Compound & Symmetry & Case & Functional & Remark & Result \\
\hline
CoCs3F6(110) & Fm-3m & 10.2 Å film & DFT (PBE) & not the ground state; doubtful: the run may have ended in a false, metastable or unconverged electronic or spin state & ionization potential 4.49 eV \\
CoMoSi & - & (110) surface slab, about 8 Å thick (on the ordered crystal's own axes), with Pt for the outermost Co & DFT (PBE) & - & mean distance to the nearest neighbour 2.395 Å; height between the outermost atoms 6.212 Å; distance from a replaced site to the nearest atom of the rest of the film 2.392 Å \\
Li4Ga4Si3Ge & P-43m & - & PET-OMat-S (machine-learned potential) & - & volume 17.2 Å³ per atom \\
WMoTe4 & P-6m2 & neutral Te-on-Mo antisite, 24-atom cell, from the pure elements & optB88-vdW & doubtful: it includes the strain energy of another functional's geometry & formation energy 3.63 eV \\
C14 Laves phase Cr2Hf & - & - & r2SCAN meta-GGA & - & density of states within about 0.4 eV of the Fermi level 0.751 states/eV per atom \\
Hf5NbC6 & P-3m1 & neutral Hf vacancy (site 3 of 3), 48-atom cell, from the pure elements & PET-MAD-S 1.6 (machine-learned potential) & - & formation energy 8.20 eV \\
dilithium metasilicate & Cmc21 & neutral Li-on-Si antisite, 36-atom cell & DFT-LDA & - & net spin moment of the cell 3 μB; largest spin moment on one atom 0.859 μB \\
beta-TiCl3 & P63/mcm & neutral Ti interstitial, 24-atom cell & r²SCAN+rVV10 & - & density of states within about 0.4 eV of the Fermi level 0.462 states/eV per atom; net spin moment of the cell 4.046 μB; largest spin moment on one atom 1.527 μB \\
ordered Sc0.75Al0.25N & I4/mmm & Sn substituting for Sc (site 2 of 2), 1 in 12 & WC & doubtful: it includes the strain energy of another functional's geometry & substitution energy 5.08 eV \\
diantimony trisulfide & C2/m & 2D form, 1 layer & MACE-MPA-0+D3(BJ) (machine-learned potential) & - & cleavage energy 0.25 J/m² \\
GaNiRuTi(110) & P4mm & 4.3 Å film & DFT (PBE) & doubtful: it includes the strain energy of another functional's geometry & surface energy 1.54 J/m² \\
Nb5TaN6 & R32 & Bi substituting for Nb (site 1 of 3), 5% Bi & SCAN & - & density of states within about 0.4 eV of the Fermi level 0.105 states/eV per atom \\